Calculated properties

| Crystal | Symmetry | Theory | net spin moment [Bohr magnetons per atom] | experiment |
|---|---|---|---|---|
| Na2SnSe3 | C2/m | r2SCAN+rVV10 | 0.00 | - |
| Sr2CaBr6 | Pnnm | DFT (r2SCAN) | 0.00 | - |
| Cs2RbAu3 | P-3m1 | DFT (r2SCAN) | 0.00 | - |
| Ba3MoO6 | R-3 | hybrid DFT (HSE06) | 0.00 | - |
| KFePdF6 | P4mm | r2SCAN+U | 0.00 | - |
| osmium disilicide (OsSi2) | Fm-3m | DFT-PBE | 0.00 | - |
| ordered Zr1.5Ti0.5Al | P-6m2 | DFT (r2SCAN) | 0.00 | - |
| Ba3BiO3I3 | P2_1/m | r2SCAN+rVV10 | 0.00 | - |
| LuAP (LuAlO3) | P6_3cm | DFT (r2SCAN) | 0.00 | - |
| Sr2Ca2NiO5 | C2/m | r2SCAN+U | 0.20 | - |
| LaAcS3 | Pnma | r2SCAN+rVV10 | 0.00 | - |
| BaHg3Se4 | I222 | r2SCAN+rVV10 | 0.00 | - |
| V5Sb4 | I4/m | DFT (r2SCAN) | 0.64 | - |
| CoMnTe | F-43m | DFT (r2SCAN) | 1.33 | - |
| LaOsGe | P4/nmm | DFT (r2SCAN) | 0.00 | - |
| FeO2 | I-4 | r2SCAN+U | 0.33 | - |
| palladium tetrafluoride (PdF4) | Cmce | r2SCAN+rVV10 | 0.00 | - |
| FeNiPdPt | Pmmm | DFT (r2SCAN) | 1.26 | - |
| CsBiHg2Cl6 | Pc | r2SCAN+rVV10 | 0.00 | - |
| MnAuF5 | C2/c | r2SCAN+U | 0.00 | - |
| Ba2CuPdO4 | P21/m | r2SCAN+rVV10 | 0.00 | - |
| MgHgS2 | I-42d | DFT (r2SCAN) | 0.00 | - |
| Sr3MoO6 | P2_1/c | DFT-PBEsol | 0.00 | - |
| CoCl | Fm-3m | r2SCAN+rVV10 | 0.00 | - |
| LiMo2O4 | P-1 | DFT (r2SCAN) | 0.00 | - |
| bismuth fluoride (BiF3) | R-3c | r2SCAN+rVV10 | 0.00 | - |
| silver bismuth telluride (AgBiTe2) | R-3m | HSEsol | 0.00 | - |
| Zr7Be2Te2 | Imm2 | DFT (r2SCAN) | 0.00 | - |
| La4MgZnSi4 | P4/m | r2SCAN+rVV10 | 0.00 | - |
| SrPbFeOsO6 | P1 | DFT (r2SCAN) | 0.00 | - |
| NiPdF6 | R-3 | r2SCAN+U | 0.25 | saturation moment per atom 0.177 μB (LiSbF6 type, 4.2 K, magnetization vs 1/H) |
| RbSr3Sn3Cl13 | R3 | HSEsol | 0.00 | - |